orthorhombic TaHf₂Cr₄Mo (Pmmm) by DFT (PBEsol) → E_f 0.3 eV per atom